According to mBEEF, tetragonal MnPd (space group #123) has a net magnetization of 0.00 μ_B/atom.
According to HISS, cubic Gd3ScO (space group #221) (+2.4% biaxial strain in the (001) plane, other dimensions held) (remark: not the ground state) has a net magnetization of 4.97 μ_B/atom.
At the rev-vdW-DF2 level, rhombohedral CoNi2Mn (space group #166) shows a net magnetization of 1.27 μ_B/atom.
At the r2SCAN level, cubic Ba2RuZnO6 (space group #225) (+2% uniaxial strain along [111]) (remark: not the ground state) shows a net magnetization of 0.20 μ_B/atom.
According to LDA, orthorhombic TiAg (space group #51) has a net magnetization of 0.21 μ_B/atom.
According to r2SCAN, Ir2Ni (space group P-3m1) has a net magnetization of 0.22 μ_B/atom.
At the r2SCAN+rVV10 level, orthorhombic YCo2Ni2Sn (space group #65) shows a net magnetization of 0.69 μ_B/atom.
According to HSE06, monoclinic RbFeSe2 (space group #15) has a net magnetization of 0.00 μ_B/atom.
At the PBEsol level, VSe (space group P63/mmc) (-0.8% biaxial strain in the (0001) plane) (remark: not the ground state) shows a net magnetization of 0.99 μ_B/atom.
At the r2SCAN level, rhombohedral CdNiC2O6 (space group #148) shows a net magnetization of 0.20 μ_B/atom.
At the PBEsol level, FeTe (space group P63/mmc) shows a net magnetization of 0.73 μ_B/atom.
According to PBEsol, tetragonal TiNiIrSn (space group #119) has a net magnetization of 0.23 μ_B/atom.
At the r2SCAN+SOC level, Ni6AlSi (space group P4/mmm) shows a net magnetization of 0.15 μ_B/atom.
At the r2SCAN level, rhombohedral CoPtF6 (space group #148) (+1.6% biaxial strain in the (10-10) plane) shows a net magnetization of 0.38 μ_B/atom.
According to r2SCAN+rVV10, monoclinic NbPt2Ni (space group #12) has a net magnetization of 0.21 μ_B/atom.
At the r2SCAN+rVV10+SOC level, VWS2Te2 (space group P-6m2) shows a net magnetization of 0.19 μ_B/atom.
According to LDA, monoclinic HfV3S3Se5 (space group #6) (on the lattice of HfPt3S3Se5) has a net magnetization of 0.27 μ_B/atom.
According to r2SCAN, LaCuSi (space group P-6m2) (on the lattice of LaZnSi) has a net magnetization of 0.07 μ_B/atom.
According to PBEsol+SOC, rhombohedral Ca2Co3Au (space group #166) has a net magnetization of 0.63 μ_B/atom.
According to r2SCAN, cubic Mn7Pd (space group #229) has a net magnetization of 3.50 μ_B/atom.
According to OFR2, CrSbF6 (space group R-3) has a net magnetization of 0.38 μ_B/atom.
According to r2SCAN, cubic Nd3SrN (space group #221) (remark: doubtful: the run may have ended in a false, metastable or unconverged electronic or spin state) has a net magnetization of 2.59 μ_B/atom.
At the PBEsol level, tetragonal Mn2FeSi (space group #123) (on the lattice of Mn2FeZn) shows a net magnetization of 1.16 μ_B/atom.
According to r2SCAN+rVV10, monoclinic MnCoNi2Te8 (space group #12) (remark: not the ground state) has a net magnetization of 0.27 μ_B/atom.
At the HSE06 level, rhombohedral La2FeCoO6 (space group #148) shows a net magnetization of 0.50 μ_B/atom.
At the LDA+SOC level, orthorhombic MnSn4 (space group #69) shows a net magnetization of 0.00 μ_B/atom.
According to HSE06, cubic MnGa4 (space group #229) (+2% biaxial strain in the (001) plane) has a net magnetization of 0.00 μ_B/atom.
According to rSCAN, B2 NiMn (space group Pm-3m) has a net magnetization of 2.40 μ_B/atom.
At the PBEsol level, orthorhombic Sr2CoO3 (space group #71) shows a net magnetization of 0.23 μ_B/atom.
According to r2SCAN+SOC, FeCo2AlC (space group P4/mmm) (-2% biaxial strain in the (100) plane) has a net magnetization of 0.76 μ_B/atom.
According to HSE06, orthorhombic MgVO3 (space group #63) (-1% uniaxial strain along [001]) has a net magnetization of 0.20 μ_B/atom.
According to PBEsol, FeGe2 (space group I4/mcm) (at 3 GPa) has a net magnetization of 0.34 μ_B/atom.